{"compound": "SiSSe", "system": "Bi substituting for Se in a sheet, 1 in 12", "method": "LDA", "remark": "doubtful", "work function Φ [eV]": 5.3}
{"compound": "cubic Rb2OsBr6", "space_group": "Fm-3m", "system": "(111) face, d_slab = 6.0 Å", "method": "PBEsol", "work function Φ [eV]": 5.0}
{"compound": "tetragonal Pt2AgZn", "space_group": "P4/mmm", "system": "(110) face, d_slab = 6.1 Å", "method": "PBEsol", "work function Φ [eV]": 5.1}
{"compound": "orthorhombic TiW", "space_group": "Cmmm", "system": "(010) face, d_slab = 11.3 Å", "method": "PBE", "work function Φ [eV]": 4.6}
{"compound": "D0a NbNi3", "system": "(100) face, d_slab = 8.4 Å", "method": "PBEsol", "work function Φ [eV]": 4.8}
{"compound": "tetragonal PtNiCuAl3", "space_group": "P4mm", "system": "(110) face, d_slab = 8.4 Å", "method": "PBEsol", "work function Φ [eV]": 4.7}
{"compound": "tetragonal WMo2", "space_group": "I4/mmm", "system": "(110) face, d_slab = 11.1 Å", "method": "PBEsol", "work function Φ [eV]": 4.7}
{"compound": "monoclinic W2MoGeSi5", "space_group": "Cm", "system": "(010) face, d_slab = 6.8 Å", "method": "r2SCAN", "work function Φ [eV]": 4.3}
{"compound": "orthorhombic HfZrGe2", "space_group": "Pmmn", "system": "(100) face, d_slab = 6.0 Å", "method": "optB88-vdW", "work function Φ [eV]": 4.2}
{"compound": "orthorhombic AgCuAl2", "space_group": "Pmmm", "system": "(110) face, d_slab = 6.1 Å", "method": "LDA", "work function Φ [eV]": 4.5}
{"compound": "α-LiBi", "system": "(110) face, d_slab = 9.4 Å", "method": "LDA", "work function Φ [eV]": 3.8}
{"compound": "orthorhombic WMoO6", "space_group": "Amm2", "system": "two-dimensional crystal, layer count 1", "method": "LDA", "remark": "doubtful", "work function Φ [eV]": 8.8}
{"compound": "tetragonal TiIrO4", "space_group": "I-4m2", "system": "(100) face, d_slab = 3.9 Å", "method": "PBE", "work function Φ [eV]": 6.2}
{"compound": "HfPdSi", "system": "(001) surface slab, approx. thickness 11 Å, Ni instead of the outermost Si", "method": "LDA", "work function Φ [eV]": 3.5}
{"compound": "V2Al5", "space_group": "P4/mbm", "system": "(100) surface, 13.4 Å film", "method": "PBEsol", "work function Φ [eV]": 4.2}
{"compound": "HfZrCu", "space_group": "I4mm", "system": "(100) surface, 6.3 Å film", "method": "r2SCAN+SOC", "work function Φ [eV]": 3.8}
{"compound": "rhombohedral ZnSiS3", "space_group": "R3m", "system": "two-dimensional crystal, layer count 3", "method": "optB88-vdW", "remark": "doubtful", "work function Φ [eV]": 6.6}
{"compound": "titanium(III) bromide", "system": "two-dimensional crystal", "method": "PBEsol", "work function Φ [eV]": 5.0}
{"compound": "tetragonal VNbO4", "space_group": "I-4m2", "system": "(100) face, d_slab = 5.8 Å", "method": "PBEsol", "work function Φ [eV]": 4.0}
{"compound": "fcc elemental rhodium", "system": "(001) face, d_slab = 11.5 Å", "method": "PW91", "work function Φ [eV]": 5.1, "experiment": "Rh (Fm-3m): work function = 4.7 eV"}
{"compound": "FeCu4Al5", "space_group": "C2/m", "system": "(010) surface, 6.0 Å film", "method": "PBEsol", "work function Φ [eV]": 4.7}
{"compound": "Ta2WRu", "space_group": "P4/mmm", "system": "(110) surface, 6.7 Å film", "method": "WC", "work function Φ [eV]": 4.5}
{"compound": "ReSTe", "space_group": "F-43m", "system": "(001) surface, 10.0 Å film", "method": "HSE06", "remark": "doubtful: the k-mesh, or the interpolation on it, may be too coarse", "work function Φ [eV]": 4.7}
{"compound": "monoclinic NiZnS4", "space_group": "P21/c", "system": "(010) face, d_slab = 5.7 Å", "method": "PBEsol", "work function Φ [eV]": 5.1}
{"compound": "NbMo5", "system": "(100) surface slab, approximately 8 Å thick, {111} in cubic notation, with tantalum replacing the outermost molybdenum", "method": "r2SCAN+SOC", "work function Φ [eV]": 3.8}
{"compound": "trigonal TiMoC", "space_group": "P3m1", "system": "(11-20) face, d_slab = 4.5 Å", "method": "PBE", "work function Φ [eV]": 3.1}
{"compound": "HfTaPtSe6", "system": "two-dimensional crystal", "method": "PBE", "remark": "doubtful", "work function Φ [eV]": 4.7}
{"compound": "orthorhombic Ta2NbSi6", "space_group": "C222", "system": "(001) face, d_slab = 19.7 Å", "method": "r2SCAN", "work function Φ [eV]": 4.2}
{"compound": "orthorhombic MoWSi4", "space_group": "Cmmm", "system": "(100) face, d_slab = 9.0 Å", "method": "LDA", "work function Φ [eV]": 4.4}
{"compound": "orthorhombic ScTaAl2", "space_group": "Pmn21", "system": "(100) face, d_slab = 3.8 Å", "method": "PBE", "work function Φ [eV]": 3.8}
{"compound": "L11 NiCu", "system": "(11-20) face, d_slab = 3.7 Å", "method": "r2SCAN", "remark": "doubtful", "work function Φ [eV]": 4.4}
{"compound": "orthorhombic RhCo", "space_group": "Pmmn", "system": "(100) face, d_slab = 6.5 Å", "method": "optB88-vdW", "work function Φ [eV]": 4.4}